DFT results

With DFT (PBE), we obtain for L10 NiFe(110) (P4/mmm) (7.1 Å slab) a magnetization M of 1.73 μ_B/atom.
Calculations on an indium atom occupying a magnesium lattice site (In_Mg) in cubic perovskite CsMgF₃ (In doping level: 12.5%) with DFT (PBE) yield a calculated max. energy gap near E_F of 3.398 eV and a calculated HOMO-LUMO energy gap ΔE_HL of 0.324 eV.
With DFT-LDA, we obtain for CdSnAs₂(112̄0) (R3̄m) (8.0 Å slab) a density of states N(E) averaged over approximately E_F ± 0.2 eV of 0.443 states/eV per atom.
Calculations on TaW2ZrSe6S2 (Pm) with DFT-LDA (remark: doubtful: it includes the strain energy of another functional's geometry) yield a mixing energy relative to TaW₂ZrS₈ and TaW₂ZrSe₈ in the Pmm2 structure of 7.273 meV/atom.